Simulation summary

Q: What does r2SCAN give for Ti7ZrBa8O24 (No. 107)?
A: The electric field gradient (EFG) Vzz at zirconium nuclei is 4.52 ×10²¹ V/m², the asymmetry parameter of the electric field gradient at Zr is 0.00, the magnitude of CQ(Zr) is 19.2 MHz and the frequency of the uppermost Zr NQR line is 5.77 MHz.

Task: estimate the r²SCAN+rVV10 result for SrRa2Se3 (No. 164).
Answer: distance to the convex hull 22 meV atom⁻¹, cohesive energy (E_coh) 4.51 eV/atom, density ρ 5.93 g/cc and DFT+SOC formation energy -2.276 eV/atom

Q: What does r²SCAN+U give for V2ZnO4 (No. 88)?
A: The average volume of zinc atoms by Bader partitioning is 10.7 Å3, the average volume of vanadium atoms by Bader partitioning is 7.8 Å3 and the average volume of oxygen atoms by Bader partitioning is 12.0 Å3.

Q: What does r2SCAN give for Ru2CaC2 (No. 70)?
A: The DOS at the Fermi level is 0.16 per eV per atom.